Computed values

With PBEsol, we obtain for WNbTa4 [C2/m, #12] (biaxial ε∥ = +0.8%, (010) plane) a softest optical mode frequency at q = 0 (negative if unstable) of 107.8 cm⁻¹.
Calculations on K2PdF3Cl [Amm2] with PET-MAD-S 1.6 (machine-learned potential) yield a softest optical mode frequency at q = 0 (negative if unstable) of 64.68 cm⁻¹.
With PBEsol, we obtain for CrB-type TaB (uniaxial strain ∥ [001]: +0.75%) a softest optical mode frequency at q = 0 (negative if unstable) of 171.4 cm⁻¹.
Calculations on SnIrTe4 [C2/m, #12] (uniaxial strain ∥ [001]: +4.5%) with PET-OMAD-S (machine-learned potential) yield a softest optical mode frequency at q = 0 (negative if unstable) of 54.81 cm⁻¹.